SiC [P6₃mc, hexagonal], Ta substituting for Si at the C-core basal-plane 90° Shockley partial, 4H polytype, Burgers vector 1/3⟨1-100⟩, line along ⟨11-20⟩, glide plane (0001), core structure: glide set, with the single-period reconstruction, one defect per 12.3 Å of line by r2SCAN meta-GGA (remark: this method missed its lab check in Si) → defect–dislocation binding energy at midgap EF, q = 0 at the core and q = +1 in the bulk, positive for attraction 1.67 eV, defect–dislocation interaction energy at defect charge q = +1, with attraction counted as positive 1.34 eV, defect–dislocation interaction energy at defect charge q = 0, with attraction counted as positive 2.54 eV